Relaxed structures from a DFT study of the reaction N-SiBr3* + NH3 → N-SiBr2(NH2)* + HBr (co-reactant's ligand exchange; following N-H* + SiBr4 → N-SiBr3* + HBr; the grafted Si is bonded to one NH of the surface) on β-Si3N4(0001) with 6.0 NH2 and 6.0 NH per nm²

They can include metastable forms, forms that only their symmetry keeps from distorting, and reference structures, such as a clean host or a free molecule. Many lattices were held, and may come from another functional. Learned potentials proposed many of the starting structures, and made any amorphous part.

A slab (3 Br, 44 H, 69 N and 46 Si atoms), relaxed in r2SCAN+rVV10 with the first 60 atoms held:
162
Lattice="13.1581 0 0 -6.5791 11.3953 0 0 0 25" pbc="T T F"
H 10.907 0.976 6
H 6.859 1.361 6
H 1.971 1.461 6
H 4.328 4.775 6
H 0.28 5.159 6
H 8.55 5.26 6
H -2.251 8.573 6
H 6.859 8.958 6
H 1.971 9.058 6
H 4.546 1.866 6.36
H -0.657 2.727 6.36
H 9.269 3.005 6.359
H -2.033 5.664 6.36
H 5.922 6.525 6.36
H 2.689 6.803 6.359
H 4.546 9.463 6.36
H -0.657 10.323 6.36
H -3.89 10.602 6.359
N 8.772 0 7.197
Si 10.487 0.212 7.197
Si 7.731 1.379 7.197
Si 1.52 2.207 7.197
N -0.203 2.392 7.197
N 4.609 2.426 7.197
N 8.752 2.779 7.197
N 2.193 3.798 7.197
Si 3.908 4.011 7.197
Si 1.152 5.177 7.197
Si 8.099 6.006 7.197
N -1.97 6.225 7.197
N 6.376 6.191 7.197
N 2.173 6.577 7.197
N -4.386 7.597 7.197
Si -2.672 7.809 7.197
Si 7.731 8.975 7.197
Si 1.52 9.804 7.197
N -0.203 9.989 7.197
N 4.609 10.023 7.197
N -4.406 10.375 7.197
N 4.386 0 8.649
N 10.985 1.02 8.649
N 1.97 1.372 8.649
N 6.783 1.406 8.649
Si 5.059 1.591 8.649
Si -1.152 2.42 8.649
Si 9.251 3.586 8.649
N -2.193 3.799 8.649
N 4.406 4.818 8.649
N 0.203 5.205 8.649
N 8.549 5.171 8.649
Si -1.52 5.389 8.649
Si 5.427 6.218 8.649
Si 2.672 7.384 8.649
N 4.386 7.597 8.649
N -2.173 8.617 8.649
N 1.97 8.969 8.649
N 6.782 9.003 8.649
Si 5.059 9.188 8.649
Si -1.152 10.017 8.649
Si -3.908 11.183 8.649
Si 10.493 0.2 10.102
Si 7.738 1.39 10.103
Si 1.505 2.208 10.101
N -0.22 2.39 10.093
N 4.619 2.414 10.094
N 8.761 2.79 10.092
N 2.192 3.799 10.13
Si 3.914 3.998 10.1
Si 1.158 5.188 10.101
Si 8.087 6.007 10.101
N -1.962 6.213 10.092
N 6.362 6.191 10.092
N 2.183 6.59 10.094
N -4.386 7.598 10.132
Si -2.664 7.798 10.103
Si 7.739 8.988 10.102
Si 1.504 9.802 10.103
N -0.22 9.987 10.096
N 4.615 10.009 10.096
N -4.4 10.39 10.094
N 2.192 11.391 10.138
Si 2.676 7.397 11.548
N 4.383 0.003 11.642
N 10.988 1.001 11.555
N 1.952 1.378 11.554
N 6.797 1.419 11.556
Si 5.078 1.587 11.555
Si -1.164 2.408 11.555
Si 9.247 3.601 11.553
N -2.192 3.799 11.642
N 4.41 4.804 11.553
N 0.215 5.229 11.554
N 8.532 5.174 11.553
Si -1.508 5.387 11.554
Si 5.421 6.205 11.554
N 4.391 7.598 11.649
N -2.167 8.6 11.557
N 1.943 8.966 11.566
N 6.796 9.019 11.556
Si 5.079 9.187 11.557
Si -1.169 10.009 11.555
Si -3.914 11.2 11.556
N -0.152 2.43 12.931
N 4.564 2.452 12.934
N 8.758 2.722 12.932
N 6.425 6.218 12.934
N -2.023 6.251 12.933
N 2.202 6.512 12.947
N -0.165 10.038 12.938
N 4.557 10.058 12.935
N -4.406 10.324 12.938
Si 10.475 0.239 13.027
Si 7.719 1.372 13.027
Si 1.54 2.211 13.018
Si 3.902 4.02 13.015
Si 1.139 5.153 13.016
Si 8.12 6.006 13.019
Si -2.683 7.826 13.022
Si 7.725 8.961 13.021
Si 1.522 9.824 13.014
N 2.197 3.802 13.176
N -4.387 7.597 13.18
N 2.19 11.394 13.207
H 4.154 1.82 13.623
H 9.515 2.676 13.616
H -0.491 3.11 13.614
H -2.442 5.618 13.616
H 3.016 6.349 13.551
H 6.086 6.9 13.615
H -3.648 10.277 13.62
H -0.508 10.719 13.618
H 4.244 9.425 13.667
H 1.896 7.84 14.064
N 10.915 1.172 14.404
N 6.714 1.317 14.419
N 2.105 1.382 14.423
N 4.333 4.945 14.406
N 0.128 5.092 14.409
N 8.682 5.173 14.42
N -2.246 8.73 14.423
N 1.96 8.835 14.383
N 6.721 8.888 14.425
H 11.895 1.388 14.523
H -0.544 5.841 14.516
H 1.796 0.43 14.56
H 6.052 2.064 14.569
H 8.378 4.219 14.56
H 5.308 5.162 14.559
H -1.271 8.955 14.571
H 6.09 9.656 14.608
H 10.499 0.858 15.271
H 7.154 1.015 15.278
H 2.049 1.918 15.279
H 3.857 4.705 15.265
H 0.633 4.945 15.273
H 8.646 5.705 15.28
H -2.684 8.429 15.284
H 7.199 8.606 15.271
Si 2.029 8.987 16.038
Br 3.87 9.978 16.798
Br 0.337 10.124 16.923
Br 2.024 6.975 16.973

A slab (3 Br, 44 H, 69 N and 46 Si atoms), relaxed in r2SCAN+rVV10 with the first 60 atoms held:
162
Lattice="13.1581 0 0 -6.5791 11.3953 0 0 0 25" pbc="T T F"
H 10.907 0.976 6
H 6.859 1.361 6
H 1.971 1.461 6
H 4.328 4.775 6
H 0.28 5.159 6
H 8.55 5.26 6
H -2.251 8.573 6
H 6.859 8.958 6
H 1.971 9.058 6
H 4.546 1.866 6.36
H -0.657 2.727 6.36
H 9.269 3.005 6.359
H -2.033 5.664 6.36
H 5.922 6.525 6.36
H 2.689 6.803 6.359
H 4.546 9.463 6.36
H -0.657 10.323 6.36
H -3.89 10.602 6.359
N 8.772 0 7.197
Si 10.487 0.212 7.197
Si 7.731 1.379 7.197
Si 1.52 2.207 7.197
N -0.203 2.392 7.197
N 4.609 2.426 7.197
N 8.752 2.779 7.197
N 2.193 3.798 7.197
Si 3.908 4.011 7.197
Si 1.152 5.177 7.197
Si 8.099 6.006 7.197
N -1.97 6.225 7.197
N 6.376 6.191 7.197
N 2.173 6.577 7.197
N -4.386 7.597 7.197
Si -2.672 7.809 7.197
Si 7.731 8.975 7.197
Si 1.52 9.804 7.197
N -0.203 9.989 7.197
N 4.609 10.023 7.197
N -4.406 10.375 7.197
N 4.386 0 8.649
N 10.985 1.02 8.649
N 1.97 1.372 8.649
N 6.783 1.406 8.649
Si 5.059 1.591 8.649
Si -1.152 2.42 8.649
Si 9.251 3.586 8.649
N -2.193 3.799 8.649
N 4.406 4.818 8.649
N 0.203 5.205 8.649
N 8.549 5.171 8.649
Si -1.52 5.389 8.649
Si 5.427 6.218 8.649
Si 2.672 7.384 8.649
N 4.386 7.597 8.649
N -2.173 8.617 8.649
N 1.97 8.969 8.649
N 6.782 9.003 8.649
Si 5.059 9.188 8.649
Si -1.152 10.017 8.649
Si -3.908 11.183 8.649
Si 10.493 0.201 10.103
Si 7.739 1.39 10.102
Si 1.504 2.208 10.102
N -0.22 2.391 10.095
N 4.618 2.415 10.092
N 8.761 2.791 10.093
N 2.192 3.799 10.13
Si 3.913 3.998 10.1
Si 1.158 5.188 10.102
Si 8.087 6.006 10.102
N -1.961 6.212 10.094
N 6.362 6.19 10.093
N 2.182 6.59 10.094
N -4.386 7.597 10.13
Si -2.665 7.797 10.102
Si 7.739 8.988 10.101
Si 1.504 9.802 10.103
N -0.22 9.988 10.094
N 4.616 10.009 10.095
N -4.401 10.391 10.093
N 2.192 11.392 10.135
Si 2.677 7.4 11.547
N 4.381 0.003 11.637
N 10.989 0.999 11.558
N 1.949 1.378 11.555
N 6.796 1.422 11.554
Si 5.077 1.586 11.552
Si -1.164 2.407 11.558
Si 9.247 3.601 11.556
N -2.192 3.799 11.645
N 4.411 4.802 11.554
N 0.217 5.229 11.558
N 8.531 5.174 11.555
Si -1.506 5.387 11.557
Si 5.421 6.204 11.554
N 4.391 7.597 11.645
N -2.169 8.6 11.555
N 1.941 8.967 11.567
N 6.797 9.019 11.556
Si 5.08 9.185 11.555
Si -1.172 10.009 11.551
Si -3.916 11.201 11.555
N -0.156 2.427 12.936
N 4.561 2.447 12.932
N 8.755 2.723 12.935
N 6.424 6.22 12.936
N -2.018 6.254 12.936
N 2.206 6.517 12.949
N -0.17 10.04 12.933
N 4.556 10.049 12.933
N -4.404 10.325 12.936
Si 10.475 0.231 13.027
Si 7.716 1.371 13.025
Si 1.538 2.211 13.02
Si 3.903 4.016 13.015
Si 1.143 5.157 13.02
Si 8.12 6.007 13.019
Si -2.682 7.827 13.021
Si 7.727 8.963 13.02
Si 1.515 9.832 13.013
N 8.768 0.002 13.19
N 2.196 3.801 13.175
N -4.386 7.598 13.178
H 4.148 1.814 13.619
H 9.509 2.681 13.623
H -0.499 3.098 13.625
H -2.428 5.621 13.625
H 3.023 6.352 13.55
H 6.086 6.904 13.615
H -3.646 10.279 13.62
H -0.517 10.718 13.614
H 4.239 9.412 13.659
H 1.892 7.86 14.044
N 10.921 1.13 14.424
N 6.709 1.3 14.417
N 2.105 1.383 14.423
N 4.333 4.935 14.407
N 0.147 5.109 14.425
N 8.68 5.176 14.423
N -2.246 8.734 14.422
N 1.947 8.853 14.386
N 6.728 8.891 14.425
H -0.512 5.867 14.546
H 1.799 0.43 14.564
H 11.9 1.342 14.556
H 6.043 2.043 14.568
H 8.369 4.225 14.567
H 5.305 5.17 14.553
H -1.264 8.921 14.572
H 6.093 9.655 14.607
H 10.48 0.827 15.282
H 7.168 1.015 15.272
H 2.057 1.919 15.28
H 3.868 4.687 15.269
H 0.655 4.942 15.285
H 8.647 5.712 15.28
H -2.681 8.416 15.278
H 7.204 8.606 15.271
Si 2.07 8.895 16.042
Br 3.921 7.874 16.716
Br 2.117 10.937 16.906
Br 0.394 7.836 17.056

A slab (3 Br, 44 H, 69 N and 46 Si atoms), relaxed in r2SCAN+rVV10 with the first 60 atoms held:
162
Lattice="13.1581 0 0 -6.5791 11.3953 0 0 0 25" pbc="T T F"
H 10.907 0.976 6
H 6.859 1.361 6
H 1.971 1.461 6
H 4.328 4.775 6
H 0.28 5.159 6
H 8.55 5.26 6
H -2.251 8.573 6
H 6.859 8.958 6
H 1.971 9.058 6
H 4.546 1.866 6.36
H -0.657 2.727 6.36
H 9.268 3.005 6.359
H -2.033 5.664 6.36
H 5.922 6.525 6.36
H 2.69 6.803 6.359
H 4.546 9.463 6.36
H -0.657 10.323 6.36
H -3.89 10.602 6.359
N 8.772 0 7.197
Si 10.487 0.212 7.197
Si 7.731 1.378 7.197
Si 1.52 2.207 7.197
N -0.203 2.392 7.197
N 4.609 2.426 7.197
N 8.752 2.779 7.197
N 2.193 3.798 7.197
Si 3.908 4.011 7.197
Si 1.152 5.177 7.197
Si 8.099 6.006 7.197
N -1.97 6.225 7.197
N 6.376 6.19 7.197
N 2.173 6.577 7.197
N -4.386 7.597 7.197
Si -2.672 7.809 7.197
Si 7.731 8.975 7.197
Si 1.52 9.804 7.197
N -0.203 9.989 7.197
N 4.609 10.023 7.197
N -4.406 10.375 7.197
N 4.386 0 8.649
N 10.985 1.02 8.649
N 1.97 1.372 8.649
N 6.782 1.406 8.649
Si 5.059 1.591 8.649
Si -1.152 2.42 8.649
Si 9.251 3.586 8.649
N -2.193 3.798 8.649
N 4.406 4.818 8.649
N 0.203 5.205 8.649
N 8.549 5.171 8.649
Si -1.52 5.39 8.649
Si 5.427 6.218 8.649
Si 2.672 7.384 8.649
N 4.386 7.597 8.649
N -2.173 8.617 8.649
N 1.97 8.969 8.649
N 6.782 9.003 8.649
Si 5.059 9.188 8.649
Si -1.152 10.017 8.649
Si -3.908 11.183 8.649
Si 10.492 0.2 10.102
Si 7.738 1.39 10.103
Si 1.505 2.207 10.102
N -0.22 2.39 10.094
N 4.619 2.414 10.094
N 8.761 2.79 10.092
N 2.192 3.799 10.131
Si 3.914 3.998 10.101
Si 1.158 5.188 10.101
Si 8.087 6.007 10.102
N -1.962 6.213 10.093
N 6.361 6.191 10.093
N 2.183 6.59 10.094
N -4.386 7.598 10.132
Si -2.665 7.799 10.103
Si 7.739 8.988 10.102
Si 1.504 9.802 10.104
N -0.22 9.987 10.096
N 4.615 10.009 10.096
N -4.4 10.39 10.094
N 2.192 11.391 10.138
Si 2.676 7.397 11.548
N 4.383 0.002 11.643
N 10.987 1.001 11.555
N 1.952 1.378 11.555
N 6.798 1.419 11.557
Si 5.078 1.586 11.555
Si -1.164 2.408 11.555
Si 9.247 3.601 11.554
N -2.192 3.799 11.642
N 4.409 4.803 11.553
N 0.215 5.229 11.554
N 8.531 5.174 11.554
Si -1.508 5.387 11.554
Si 5.421 6.205 11.554
N 4.39 7.598 11.649
N -2.167 8.6 11.558
N 1.943 8.966 11.566
N 6.796 9.018 11.557
Si 5.079 9.187 11.557
Si -1.168 10.008 11.556
Si -3.914 11.2 11.556
N -0.153 2.43 12.931
N 4.564 2.452 12.934
N 8.758 2.722 12.932
N 6.425 6.218 12.934
N -2.023 6.251 12.934
N 2.202 6.511 12.947
N -0.165 10.037 12.939
N 4.557 10.058 12.935
N -4.406 10.325 12.938
Si 10.476 0.239 13.027
Si 7.719 1.371 13.028
Si 1.539 2.211 13.018
Si 3.902 4.02 13.015
Si 1.139 5.153 13.016
Si 8.119 6.006 13.02
Si -2.683 7.826 13.023
Si 7.724 8.962 13.022
Si 1.523 9.824 13.015
N 8.769 -0.001 13.209
N 2.197 3.802 13.176
N 8.77 7.597 13.18
H 4.154 1.82 13.623
H 9.515 2.676 13.617
H -0.491 3.11 13.614
H -2.441 5.617 13.617
H 3.017 6.348 13.551
H 6.085 6.899 13.615
H -3.647 10.277 13.621
H -0.508 10.718 13.62
H 4.248 9.425 13.668
H 1.9 7.84 14.064
N 10.916 1.172 14.404
N 6.714 1.317 14.421
N 2.103 1.382 14.423
N 4.332 4.944 14.406
N 0.129 5.093 14.409
N 8.68 5.173 14.422
N -2.247 8.729 14.424
N 1.963 8.835 14.384
N 6.721 8.888 14.426
H 11.896 1.386 14.524
H -0.542 5.843 14.52
H 1.796 0.429 14.558
H 6.053 2.065 14.57
H 8.376 4.219 14.563
H 5.307 5.16 14.56
H -1.273 8.954 14.575
H 6.093 9.658 14.612
H 10.499 0.857 15.27
H 7.154 1.015 15.28
H 2.044 1.916 15.28
H 3.857 4.702 15.265
H 0.635 4.941 15.273
H 8.645 5.706 15.281
H -2.688 8.428 15.284
H 7.199 8.602 15.271
Si 2.03 8.984 16.038
Br 3.862 9.99 16.804
Br 0.328 10.106 16.922
Br 2.043 6.97 16.97

A slab (3 Br, 47 H, 70 N and 46 Si atoms), relaxed in r2SCAN+rVV10 with the first 60 atoms held:
166
Lattice="13.1581 0 0 -6.5791 11.3953 0 0 0 25" pbc="T T F"
H 10.907 0.976 6
H 6.859 1.361 6
H 1.971 1.461 6
H 4.328 4.775 6
H 0.28 5.159 6
H 8.55 5.26 6
H -2.251 8.573 6
H 6.859 8.958 6
H 1.971 9.058 6
H 4.546 1.866 6.36
H -0.657 2.727 6.36
H 9.268 3.005 6.359
H -2.033 5.664 6.36
H 5.922 6.525 6.36
H 2.69 6.803 6.359
H 4.546 9.463 6.36
H -0.657 10.323 6.36
H -3.89 10.602 6.359
N 8.772 0 7.197
Si 10.487 0.212 7.197
Si 7.731 1.378 7.197
Si 1.52 2.207 7.197
N -0.203 2.392 7.197
N 4.609 2.426 7.197
N 8.752 2.779 7.197
N 2.193 3.798 7.197
Si 3.908 4.011 7.197
Si 1.152 5.177 7.197
Si 8.099 6.006 7.197
N -1.97 6.225 7.197
N 6.376 6.19 7.197
N 2.173 6.577 7.197
N -4.386 7.597 7.197
Si -2.672 7.809 7.197
Si 7.731 8.975 7.197
Si 1.52 9.804 7.197
N -0.203 9.989 7.197
N 4.609 10.023 7.197
N -4.406 10.375 7.197
N 4.386 0 8.649
N 10.985 1.02 8.649
N 1.97 1.372 8.649
N 6.782 1.406 8.649
Si 5.059 1.591 8.649
Si -1.152 2.42 8.649
Si 9.251 3.586 8.649
N -2.193 3.798 8.649
N 4.406 4.818 8.649
N 0.203 5.205 8.649
N 8.549 5.171 8.649
Si -1.52 5.39 8.649
Si 5.427 6.218 8.649
Si 2.672 7.384 8.649
N 4.386 7.597 8.649
N -2.173 8.617 8.649
N 1.97 8.969 8.649
N 6.782 9.003 8.649
Si 5.059 9.188 8.649
Si -1.152 10.017 8.649
Si -3.908 11.183 8.649
Si 10.492 0.201 10.102
Si 7.739 1.39 10.103
Si 1.505 2.21 10.099
N -0.22 2.391 10.093
N 4.619 2.413 10.094
N 8.761 2.792 10.094
N 2.193 3.799 10.127
Si 3.914 3.998 10.1
Si 1.158 5.188 10.101
Si 8.087 6.007 10.102
N -1.962 6.212 10.095
N 6.362 6.191 10.093
N 2.183 6.59 10.094
N -4.386 7.598 10.131
Si -2.664 7.798 10.104
Si 7.738 8.986 10.101
Si 1.503 9.802 10.104
N -0.221 9.987 10.097
N 4.614 10.009 10.096
N -4.4 10.388 10.092
N 2.192 11.392 10.137
N 1.955 1.378 11.549
Si -3.915 11.202 11.549
N 4.382 0.002 11.646
N 10.985 1.004 11.554
N 6.798 1.417 11.557
Si 5.078 1.586 11.555
Si -1.162 2.409 11.557
Si 9.249 3.602 11.556
N -2.19 3.802 11.649
N 4.411 4.803 11.552
N 0.218 5.224 11.554
N 8.535 5.176 11.556
Si -1.503 5.391 11.559
Si 5.421 6.205 11.554
Si 2.673 7.395 11.551
N -2.172 8.601 11.558
N 1.943 8.966 11.567
N 6.793 9.018 11.555
Si 5.075 9.188 11.558
Si -1.17 10.006 11.557
N 4.388 7.598 11.652
N -0.15 2.421 12.932
N 4.571 2.453 12.936
N 8.754 2.727 12.936
N 6.426 6.218 12.934
N -2.003 6.267 12.937
N 2.195 6.511 12.949
N -0.166 10.037 12.941
N 4.558 10.06 12.937
N -4.419 10.33 12.931
Si 10.475 0.241 13.026
Si 7.719 1.373 13.028
Si 1.542 2.208 13.013
Si 3.904 4.019 13.014
Si 1.137 5.148 13.021
Si 8.122 6.007 13.02
Si -2.685 7.829 13.029
Si 7.719 8.961 13.019
Si 1.522 9.824 13.015
N 8.768 0 13.206
N 2.201 3.796 13.164
N 8.768 7.601 13.181
H 4.16 1.82 13.624
H 9.511 2.68 13.621
H -0.481 3.113 13.608
H 3.007 6.352 13.557
H 6.081 6.892 13.618
H -3.668 10.324 13.617
H -0.498 10.736 13.609
H -2.359 5.637 13.654
H 4.237 9.428 13.666
H 1.891 7.842 14.063
N 10.911 1.178 14.402
N 6.715 1.309 14.423
N 2.107 1.378 14.421
N 4.329 4.944 14.405
N 0.15 5.035 14.417
N 8.667 5.179 14.436
N 1.965 8.836 14.382
N 6.725 8.894 14.429
H 11.89 1.402 14.52
N -2.249 8.676 14.454
H 1.752 0.445 14.58
H 6.056 2.058 14.58
H 8.341 4.23 14.568
H 5.303 5.157 14.569
H -1.33 9.05 14.629
H 6.088 9.655 14.622
H -0.483 5.773 14.693
H 0.641 4.718 15.244
H -2.912 8.853 15.19
H 10.496 0.861 15.268
H 7.162 1.008 15.278
H 2.074 1.93 15.269
H 3.838 4.724 15.261
H 8.565 5.725 15.283
H 7.181 8.575 15.273
H -2.034 6.976 15.998
Si 2.002 8.973 16.04
H -2.522 5.448 16.308
N -1.846 6.157 16.573
Br 3.784 10.052 16.828
Br 0.253 10.05 16.905
Br 2.062 6.966 16.96
H -2.02 6.409 17.539

A slab (3 Br, 47 H, 70 N and 46 Si atoms), relaxed in r2SCAN+rVV10 with the first 60 atoms held:
166
Lattice="13.1581 0 0 -6.5791 11.3953 0 0 0 25" pbc="T T F"
H 10.907 0.976 6
H 6.859 1.361 6
H 1.971 1.461 6
H 4.328 4.775 6
H 0.28 5.159 6
H 8.55 5.26 6
H -2.251 8.573 6
H 6.859 8.958 6
H 1.971 9.058 6
H 4.546 1.866 6.36
H -0.657 2.727 6.36
H 9.268 3.005 6.359
H -2.033 5.664 6.36
H 5.922 6.525 6.36
H 2.69 6.803 6.359
H 4.546 9.463 6.36
H -0.657 10.323 6.36
H -3.89 10.602 6.359
N 8.772 0 7.197
Si 10.487 0.212 7.197
Si 7.731 1.378 7.197
Si 1.52 2.207 7.197
N -0.203 2.392 7.197
N 4.609 2.426 7.197
N 8.752 2.779 7.197
N 2.193 3.798 7.197
Si 3.908 4.011 7.197
Si 1.152 5.177 7.197
Si 8.099 6.006 7.197
N -1.97 6.225 7.197
N 6.376 6.19 7.197
N 2.173 6.577 7.197
N -4.386 7.597 7.197
Si -2.672 7.809 7.197
Si 7.731 8.975 7.197
Si 1.52 9.804 7.197
N -0.203 9.989 7.197
N 4.609 10.023 7.197
N -4.406 10.375 7.197
N 4.386 0 8.649
N 10.985 1.02 8.649
N 1.97 1.372 8.649
N 6.782 1.406 8.649
Si 5.059 1.591 8.649
Si -1.152 2.42 8.649
Si 9.251 3.586 8.649
N -2.193 3.798 8.649
N 4.406 4.818 8.649
N 0.203 5.205 8.649
N 8.549 5.171 8.649
Si -1.52 5.39 8.649
Si 5.427 6.218 8.649
Si 2.672 7.384 8.649
N 4.386 7.597 8.649
N -2.173 8.617 8.649
N 1.97 8.969 8.649
N 6.782 9.003 8.649
Si 5.059 9.188 8.649
Si -1.152 10.017 8.649
Si -3.908 11.183 8.649
Si 10.49 0.196 10.099
Si 7.739 1.387 10.102
Si 1.509 2.212 10.098
N -0.216 2.393 10.091
N 4.617 2.414 10.093
N 8.76 2.791 10.092
N 2.192 3.803 10.13
Si 3.915 4 10.102
Si 1.157 5.191 10.1
Si 8.087 6.008 10.102
N -1.962 6.212 10.095
N 6.361 6.192 10.094
N 2.18 6.592 10.093
N -4.382 7.599 10.135
Si -2.661 7.8 10.106
Si 7.736 8.985 10.105
Si 1.504 9.8 10.109
N -0.22 9.989 10.094
N 4.616 10.006 10.098
N -4.4 10.388 10.094
N 2.191 11.389 10.13
N 10.981 1.002 11.545
N 1.962 1.383 11.548
Si -1.168 2.4 11.544
Si -3.914 11.203 11.548
N 4.382 0.005 11.645
N 6.799 1.421 11.554
Si 5.081 1.591 11.553
Si 9.243 3.599 11.554
N 10.964 3.794 11.647
N 4.414 4.799 11.555
N 0.212 5.222 11.556
N 8.534 5.176 11.554
Si -1.51 5.382 11.554
Si 5.418 6.205 11.556
Si 2.67 7.399 11.551
N -2.151 8.597 11.566
N 1.935 8.965 11.574
N 6.795 9.013 11.561
Si 5.075 9.187 11.566
Si -1.162 10.017 11.556
N 4.386 7.597 11.652
N -0.142 2.404 12.909
N 4.579 2.455 12.936
N 8.753 2.73 12.937
N -2.033 6.236 12.946
N 6.423 6.215 12.937
N 2.192 6.491 12.929
N -0.166 10.076 12.944
N 4.562 10.061 12.944
N -4.426 10.331 12.927
Si 10.476 0.24 13.022
Si 7.724 1.371 13.026
Si 1.548 2.2 13.016
Si 3.914 4.022 13.025
Si 1.153 5.129 13.008
Si 8.115 6.007 13.018
Si -2.681 7.824 13.029
Si 7.717 8.959 13.032
Si 1.53 9.82 13.042
N 8.772 0.003 13.188
N 2.208 3.784 13.177
N -4.384 7.598 13.186
H 4.207 1.822 13.641
H 9.514 2.681 13.618
H -2.559 5.613 13.568
H 2.985 6.385 13.571
H 6.077 6.889 13.622
H -0.444 10.852 13.554
H -0.59 2.892 13.675
H 4.22 9.445 13.68
H -3.737 10.418 13.667
H 1.784 7.859 14.03
H -1.463 9.365 14.35
N 10.923 1.198 14.391
N 6.722 1.293 14.42
N 2.074 1.373 14.437
N 4.328 4.932 14.417
N 8.698 5.178 14.417
H -0.752 5.482 14.354
N 1.94 8.822 14.386
N 6.741 8.885 14.442
N 0.21 5.178 14.462
N -2.157 8.634 14.471
H 1.668 0.471 14.644
H 11.916 1.219 14.582
H 6.088 2.054 14.615
H 8.388 4.227 14.567
H 5.285 5.183 14.611
H 6.041 9.579 14.659
H 0.289 4.384 15.083
H -2.871 8.903 15.134
H 10.447 0.853 15.221
H 7.158 0.934 15.262
H 2.148 1.944 15.269
H 3.77 4.834 15.253
H 8.671 5.717 15.273
H 7.152 8.496 15.279
H 0.453 6.706 15.55
H -0.572 8.007 15.546
N 0.246 7.604 16.038
Si 1.793 8.792 16.083
Br 3.674 10.167 16.613
H -0.05 7.373 16.984
Br 0.389 10.28 17.143
Br 2.837 7.027 17.154

A slab (3 Br, 47 H, 70 N and 46 Si atoms), relaxed in r2SCAN+rVV10 with the first 60 atoms held:
166
Lattice="13.1581 0 0 -6.5791 11.3953 0 0 0 25" pbc="T T F"
H 10.907 0.976 6
H 6.859 1.361 6
H 1.971 1.461 6
H 4.328 4.775 6
H 0.28 5.159 6
H 8.55 5.26 6
H -2.251 8.573 6
H 6.859 8.958 6
H 1.971 9.058 6
H 4.546 1.866 6.36
H -0.657 2.727 6.36
H 9.268 3.005 6.359
H -2.033 5.664 6.36
H 5.922 6.525 6.36
H 2.69 6.803 6.359
H 4.546 9.463 6.36
H -0.657 10.323 6.36
H -3.89 10.602 6.359
N 8.772 0 7.197
Si 10.487 0.212 7.197
Si 7.731 1.378 7.197
Si 1.52 2.207 7.197
N -0.203 2.392 7.197
N 4.609 2.426 7.197
N 8.752 2.779 7.197
N 2.193 3.798 7.197
Si 3.908 4.011 7.197
Si 1.152 5.177 7.197
Si 8.099 6.006 7.197
N -1.97 6.225 7.197
N 6.376 6.19 7.197
N 2.173 6.577 7.197
N -4.386 7.597 7.197
Si -2.672 7.809 7.197
Si 7.731 8.975 7.197
Si 1.52 9.804 7.197
N -0.203 9.989 7.197
N 4.609 10.023 7.197
N -4.406 10.375 7.197
N 4.386 0 8.649
N 10.985 1.02 8.649
N 1.97 1.372 8.649
N 6.782 1.406 8.649
Si 5.059 1.591 8.649
Si -1.152 2.42 8.649
Si 9.251 3.586 8.649
N -2.193 3.798 8.649
N 4.406 4.818 8.649
N 0.203 5.205 8.649
N 8.549 5.171 8.649
Si -1.52 5.39 8.649
Si 5.427 6.218 8.649
Si 2.672 7.384 8.649
N 4.386 7.597 8.649
N -2.173 8.617 8.649
N 1.97 8.969 8.649
N 6.782 9.003 8.649
Si 5.059 9.188 8.649
Si -1.152 10.017 8.649
Si -3.908 11.183 8.649
Si 10.489 0.198 10.099
Si 7.738 1.391 10.103
Si 1.506 2.209 10.101
N -0.22 2.395 10.097
N 4.618 2.414 10.094
N 8.76 2.792 10.095
N 2.189 3.801 10.128
Si 3.911 3.998 10.1
Si 1.155 5.188 10.106
Si 8.088 6.008 10.104
N -1.957 6.21 10.1
N 6.361 6.186 10.095
N 2.181 6.589 10.09
N -4.383 7.597 10.123
Si -2.664 7.796 10.103
Si 7.74 8.986 10.106
Si 1.5 9.804 10.097
N -0.222 9.986 10.096
N 4.618 10.011 10.096
N -4.4 10.39 10.09
N 2.189 11.392 10.133
Si -1.175 2.409 11.548
Si 2.69 7.407 11.528
N 10.972 1.008 11.552
N 1.953 1.381 11.552
N 6.797 1.418 11.558
Si 5.077 1.58 11.55
Si 9.241 3.607 11.556
N 4.401 4.801 11.554
N 0.221 5.235 11.576
N 8.53 5.178 11.558
Si -1.505 5.392 11.57
Si 5.42 6.201 11.556
N 4.399 7.601 11.637
N -2.166 8.592 11.558
N 1.946 8.969 11.555
N 6.805 9.017 11.56
Si 5.094 9.188 11.555
Si -1.173 10.002 11.556
Si -3.917 11.198 11.552
N -2.197 11.394 11.636
N -2.196 3.803 11.652
N -0.159 2.407 12.922
N 4.568 2.44 12.933
N 8.75 2.726 12.935
N 6.41 6.197 12.943
N 2.232 6.522 12.93
N -0.163 10.034 12.935
N 4.556 10.061 12.924
N -4.412 10.331 12.926
Si 10.473 0.234 13.02
Si 7.713 1.374 13.031
Si 1.533 2.199 13.021
Si 3.902 4.004 13.012
Si 1.175 5.166 13.027
Si 8.107 6.004 13.029
N -2.011 6.252 12.962
Si -2.698 7.827 13.026
Si 1.524 9.832 12.998
Si 7.724 8.967 13.05
N 8.767 0.005 13.204
N 2.189 3.787 13.165
N 8.76 7.59 13.161
H 3.06 6.336 13.513
H 4.174 1.805 13.628
H 9.482 2.73 13.644
H -2.469 5.628 13.631
H -3.673 10.307 13.63
H -0.513 10.702 13.623
H -0.639 2.803 13.72
H 6.014 6.755 13.697
H 4.305 9.436 13.684
H 1.918 7.832 13.955
N 1.967 8.817 14.341
N 10.94 1.126 14.429
N 6.724 1.302 14.44
N 2.066 1.379 14.435
N 4.268 4.912 14.417
N 8.667 5.18 14.441
N -2.281 8.746 14.417
H -0.431 5.993 14.504
N 6.833 9.031 14.494
H 1.781 0.424 14.601
H 6.079 2.061 14.612
H 8.304 4.244 14.575
N 0.382 5.381 14.567
H -1.312 8.947 14.609
H 6.135 9.741 14.646
H 11.927 1.105 14.656
H 5.204 5.186 14.685
H 0.094 4.533 15.043
H 10.406 0.853 15.246
H 3.764 4.632 15.248
H 6.755 8.288 15.179
H 7.206 1.032 15.288
H 2.124 1.918 15.287
H 8.515 5.723 15.285
H -2.788 8.51 15.26
H 1.854 6.455 15.826
Si 1.983 8.832 15.991
H 3.46 6.933 16.429
N 2.37 7.115 16.449
Br 5.452 6.776 16.83
Br 0.076 9.268 17.034
Br 3.492 10.095 16.959
H 2.096 6.903 17.408
